DFT results

Pt(111) with adsorbed Mo(CO)6 and no other surface species or termination layer, coverage 0.94 per nm², intact by r²SCAN+rVV10 (remark: the program warned about an electronic state; at best metastable, as a reacted form is lower in r2SCAN+rVV10) -> net Bader charge of the adsorbate 0.10 e, adsorbate-induced work-function shift, Δφ -0.13 eV
[Cd(C6H5O7)(H2O)5]- in aqueous media, capped trigonal prismatic, singlet, ligand bound by 1 alcohol OH and 1 carboxyl O, protonated at coordinated alcohol O; ligand, in any protonation state: citrate by ωB97M-V/SMD//B3LYP-D4 with no outer waters -> Wiberg bond order of the Cd–O(carboxyl) bond 0.12, Wiberg bond order from Cd to the ligand's alcohol OH 0.08, smallest Cd–O(water) Wiberg bond index (WBI) 0.07, max. WBI(Cd–OH2) 0.10
anatase TiO2 with 2 In for Ti and 1 O vacancy in 8 formula units, lowest arrangement found, stress-free, space group P1 by DFT (PBEsol) (remark: not checked against measurements; the anatase cell is probably only metastable; the anatase cell is partly reconstructed) -> lowest optical phonon frequency at q = 0 (23-atom cell, no non-analytic correction) 69 cm-1, highest optical phonon frequency at q = 0 (23-atom cell, no non-analytical correction) 948 cm-1
HfO2 (polar orthorhombic Pca2₁) doped with Al on 6.25% of the cation sublattice and charge-balanced by vacancies on 1.56% of O sites, (111) film at +2% biaxial strain, one quasi-random Hf30Al2O63 cell, uniform polarization reversal with oxygen crossing the cation planes, through Pbcm by r²SCAN+rVV10 -> anion switching displacement relative to the cations (mean) 0.832 Å, anion effective charge Z_eff averaged over its displacement -2.04 e